DFT results

| Formula | Symmetry | System | measured | Functional | Result |
|---|---|---|---|---|---|
| Hf1 S2 Se4 Zr2 | P3m1 | biaxial ε$_{∥}$ = -0.75%, (0001) plane | - | PBEsol0 | onset of strong absorption (10 per μm) 2.613 eV; reflectance at 589 nm 29.53 %; refractive index at 589 nm 3.380; extinction coefficient at 589 nm 0.000; refractive index at 193 nm 2.613; extinction coefficient at 193 nm 1.749 |
| coesite (silica) | - | - | refractive index = 1.6 (coesite, at 589 nm) | DFT (r2SCAN) | onset of strong absorption (10 per μm) 8.402 eV; reflectance at 589 nm 5.125 %; refractive index at 589 nm 1.585; extinction coefficient at 589 nm 0.000; refractive index at 193 nm 1.725; extinction coefficient at 193 nm 0.000 |
| Cd1 Cu2 Si1 Te4 | Aem2 | - | - | DFT (PBEsol) | onset of strong absorption (10 per μm) 1.196 eV; reflectance at 589 nm 37.45 %; refractive index at 589 nm 3.798; extinction coefficient at 589 nm 1.126; refractive index at 193 nm 1.440; extinction coefficient at 193 nm 2.232 |
| zinc cyanamide (ZnCN$_{2}$) | R-3m | - | - | hybrid DFT (HSE06) | onset of strong absorption (10 per μm) 5.422 eV; reflectance at 589 nm 13.16 %; refractive index at 589 nm 2.138; extinction coefficient at 589 nm 0.000; refractive index at 193 nm 2.490; extinction coefficient at 193 nm 1.619 |
| BiInS3 | Cmc21 | - | - | rev-vdW-DF2 | onset of strong absorption (10 per μm) 2.251 eV; reflectance at 589 nm 36.31 %; refractive index at 589 nm 4.019; extinction coefficient at 589 nm 0.226; refractive index at 193 nm 1.338; extinction coefficient at 193 nm 1.653 |
| Ge1 O8 Si1 Zn4 | C2/m | - | - | hybrid DFT (HSE06) | onset of strong absorption (10 per μm) 5.599 eV; reflectance at 589 nm 8.449 %; refractive index at 589 nm 1.820; extinction coefficient at 589 nm 0.000; refractive index at 193 nm 2.016; extinction coefficient at 193 nm 0.236 |
| cinnabar mercury telluride | - | - | HgTe (F-43m): refractive index = 3.7 | hybrid DFT (HSE06) | onset of strong absorption (10 per μm) 2.380 eV; reflectance at 589 nm 35.46 %; refractive index at 589 nm 3.939; extinction coefficient at 589 nm 0.143; refractive index at 193 nm 1.073; extinction coefficient at 193 nm 1.660 |
| Bi3SbSe2Te4 | Pm | - | - | Hartree-Fock | onset of strong absorption (10 per μm) 5.418 eV; reflectance at 589 nm 26.70 %; refractive index at 589 nm 3.138; refractive index at 193 nm 5.840; extinction coefficient at 193 nm 2.669 |